Simulation summary

crystal & space group & theory & remark & computed smallest direct gap [eV] \\
\hline
Sr$_2$TiSnO$_6$ & Fm-3m, cubic & HSE06 & - & 4.719 \\
SbGaSe$_2$Te & R3m, rhombohedral & r²SCAN+D4 & doubtful: the gap is so narrow that the bands may be crossed or inverted & 0.484 \\